First-principles data

ordered Hf0.5Zr0.5O2 in No. 7, vacancy–W defect pair (V_O–W_Hf), polar orthorhombic phase, Hf and Zr in alternate (001) planes, charge +1, spin 1/2, on the O site with 2 Hf and 2 Zr at a mean 2.19 Å, about C1 symmetry, nucleus: Zr with 6 O at 2.03 to 2.34 Å, 3.35 Å from the atom with the most spin; r2SCAN on HSE06 geometries (remark: hardly checked against measurements for such a metal; the isotropic part is numerically unsure by about 3 MHz; the isotropic part lacks core polarization; in a test radical the isotropic part was over 25% off the all-electron value); isotropic ⁹¹Zr hyperfine coupling a 6.67 MHz